First-principles data

Sn5BiSb4 in I4/mmm | r2SCAN+D3(BJ) | density of states within about 0.2 eV of the Fermi level 0.507 states/eV per atom
RhNi2Te6 in P-31m, (10-10) surface, 17.5 Å film | DFT-HSE06 | density of states within about 0.2 eV of the Fermi level 0.350 states/eV per atom
TiCoSi4(11-20) slab in R-3m, 9.0-Å-thick slab | HSEsol | density of states within about 0.2 eV of the Fermi level 0.359 states/eV per atom
V2MoCr(110) slab in P4/mmm, 8.4-Å-thick slab | DFT-PBEsol | density of states within about 0.2 eV of the Fermi level 1.029 states/eV per atom
Sc2Pt2Ga in Immm | mBEEF | density of states within about 0.2 eV of the Fermi level 0.548 states/eV per atom
InAu2Sb(11-20) slab in R-3m, 6.3-Å-thick slab | HISS (remark: doubtful: the cell's symmetry or starting geometry may have kept it from a lower structure) | density of states within about 0.2 eV of the Fermi level 0.517 states/eV per atom
WZnAl2(100) slab in I-4m2, 5.5-Å-thick slab | r2SCAN+D3(BJ) | density of states within about 0.2 eV of the Fermi level 0.740 states/eV per atom
CaAu4Ag2(101) slab in I4/mmm, 12.8-Å-thick slab | r2SCAN+SOC | density of states within about 0.2 eV of the Fermi level 0.303 states/eV per atom
DyAl, (110)-cut slab, approximately 10 Å thick, with Lu on the outermost Dy sites | DFT-PBEsol | density of states within about 0.2 eV of the Fermi level 2.299 states/eV per atom | spin polarisation near the Fermi level -79.63 % | largest spin moment on one atom 4.681 μB
NbCuAl in I4mm, (110) surface, 16.2 Å film | DFT-PBEsol | density of states within about 0.2 eV of the Fermi level 0.497 states/eV per atom
VCr7 in I4/mmm, (100) surface, 4.0 Å film | DFT-PBEsol | density of states within about 0.2 eV of the Fermi level 1.295 states/eV per atom
InSnBi(11-20) slab in P3m1, 3.4-Å-thick slab | HSE12s (remark: doubtful) | density of states within about 0.2 eV of the Fermi level 0.442 states/eV per atom
TaAlSi, (0001) film, about 11 Å thick, with Ge for the outermost Al | DFT-r2SCAN (remark: doubtful: the average over energy may be far from the value at the Fermi level itself, and can even change the other way) | density of states within about 0.2 eV of the Fermi level 0.504 states/eV per atom
FeCo6Pd(11-20) slab in P3m1, 5.0-Å-thick slab | DFT-r2SCAN | density of states within about 0.2 eV of the Fermi level 0.785 states/eV per atom | spin polarisation near the Fermi level -69.25 % | largest spin moment on one atom 3.168 μB
CaGa2Al(001) slab in Pnma, 5.6-Å-thick slab | DFT-r2SCAN | density of states within about 0.2 eV of the Fermi level 0.319 states/eV per atom
CoAu2Zn5(100) slab in I4/mmm, 9.8-Å-thick slab | DFT-PBEsol | density of states within about 0.2 eV of the Fermi level 0.375 states/eV per atom
Ta2AuAl, (110) film, about 8 Å thick | DFT-PBEsol | density of states within about 0.2 eV of the Fermi level 0.808 states/eV per atom
Ca4PdIn(001) slab in C2/c, 5.6-Å-thick slab | DFT-r2SCAN | density of states within about 0.2 eV of the Fermi level 0.659 states/eV per atom
RhPt2Ga2(0001) slab in P-3m1, 10.4-Å-thick slab | DFT-HSE06 (remark: doubtful) | density of states within about 0.2 eV of the Fermi level 0.287 states/eV per atom
La3Bi2Se, (10-10)-cut slab, thickness t ≈ 12 Å (ordered-cell indices), Sb substitution at the outermost Bi sites | DFT-HSE06 | density of states within about 0.2 eV of the Fermi level 0.432 states/eV per atom
Hf2Ni4ZnGa, (10-10)-cut slab, approximately 10 Å thick, with Pt on the outermost Ni sites | DFT (LDA) (remark: doubtful) | density of states within about 0.2 eV of the Fermi level 0.456 states/eV per atom
Ta3Nb2Fe in Cmmm | DFT-HSE06 | density of states within about 0.2 eV of the Fermi level 0.928 states/eV per atom | spin polarisation near the Fermi level 3.50 % | largest spin moment on one atom 2.812 μB
TaW5 in C2/m, (100) surface, 19.0 Å film | DFT-PBEsol | density of states within about 0.2 eV of the Fermi level 0.573 states/eV per atom
ordered Fe2Ga0.5Al2.5 in P4/mmm | PBEsol+SOC | density of states within about 0.2 eV of the Fermi level 0.695 states/eV per atom | largest spin moment on one atom 0.667 μB | largest orbital moment on one atom, in size 0.045 μB